Calculated properties

crystal; symmetry; case; method; remark; result
amorphous HfO2 film on amorphous InGaZn4O7; -; "Zn atom (bonded to 4 O at 1.95 to 2.06 Å; 2.6 Å from the defect's centre; 1.8 Å into the amorphous InGaZn4O7 from the interface) at an O vacancy (charge +2; 0.6 Å into the amorphous InGaZn4O7 from the interface) in a stack"; HSE06 ΔSCF; "atoms' shifts narrowly missed their lab check; one small model of the interface; includes a wider rearrangement of the stack"; Zn 2p CLS vs. mean BE inside defect-free a-InGaZn4O7 -0.11 eV
reaction NiCp(NO)* → Ni(Cp)* + NO* on Ni/Si-terminated NiSi(111) precovered with 2.6 H per nm²; -; A = 1.16 nm²; rev-vdW-DF2; the layer rearranges into a higher form than its reference, and a lower one may exist; "length of the breaking Ni-N bond in the transition state 2.18 Å; TS imaginary mode frequency with a frozen slab (absolute value) 42 cm⁻¹; net charge on the adsorbate at the saddle point (Bader partitioning) -1.55 e; ΔE_ZPE‡ for the forward reaction -0.03 eV"
cubic Al; Fm-3m, #225; substitutional-interstitial Si-H pair (Si on the Al site), supercell size: 108 sites; PBEsol on rescaled r2SCAN geometries; not checked against measurements; Eb of the most stable configuration found (Eb > 0 for attraction) 0.006 eV
amorphous Si3N4 slab bearing 4.3 NH2 and 4.3 NH per square nanometer of surface; -; "etch step (*N)SiF3 + H2O(g) → *NH + SiF3(OH)(g) (H2O breaking the last Si-N back bond; once the site has reacted with 2 HF), surface Si with pre-reaction bonds to F of 1.58, 1.58 and 1.58 Å and to N of 1.67 Å, of which the 1.67 Å one breaks, lateral cell area 1.16 nm²"; r2SCAN+rVV10; "its edge-sharing tetrahedra may be unusually reactive; one patch of a glass that a learned potential made; one site of one small amorphous model; the surface is metastable, as it has a lower form"; zero-point contribution to ΔE_rxn from separated reactants to separated products 0.04 eV
SiH3Cl* → SiH2Cl* + H* on Co/Si-terminated CoSi(100) with 3.2 Me-amd per nm²; -; 1.56 nm² cell, Me-amd: N,N'-dimethylacetamidinate; harmonic transition-state theory on rev-vdW-DF2; "this method missed its lab check on clean surfaces' barriers; the layer rearranges into a lower form than its reference; the layer has a lower arrangement that the search missed; the surface itself rearranges; the layer rearranges into a higher form than its reference, and a lower one may exist"; log10(k_rev/s⁻¹) at 300 °C, per site at unit coverages 6.4
2H-MoS2; P6_3/mmc, #194; O-Ti pair (OS–TiMo), 2H polytype, at the measured lattice, charge -1, Cs symmetry, local vibrational mode: the highest of 3; r²SCAN; -; Δω_harm (¹⁶O → ¹⁸O at the defect O) -25.7 cm⁻¹
O/W(110) with 14.2 O per nm² added to the bare surface; -; one impact of a neutral 15 eV Ar atom, normal incidence (polar angle 0°), impact parameter 0.1 Å to the highest atom (O), 0.11 Å to O 1.2 Å above the top and 1.60 Å to W at the top, slab temperature 0 K, at the force maximum on the projectile; r2SCAN+rVV10 on r2SCAN geometries; "not checked against measurements; one trajectory, not a mean"; potential energy referenced to the undisturbed surface and a distant projectile 7.41 eV
otherwise H-passivated Si(001)-(2 × 1) surface; -; reaction F* + H* → HF(g) (recombinative desorption) at facing atoms of two dimer rows (Ge-F and Ge-H), simulation cell of area 2.36 nm²; HSE06-D3(BJ)//r2SCAN+rVV10; "not checked against measurements; a state with two lone dangling bonds may have a lower, spin-polarized form"; "reaction energy to the separated products 2.00 eV; surface reaction energy before desorption of the gaseous product 1.82 eV; energy cost of releasing the product molecule from the surface into the gas phase 0.17 eV"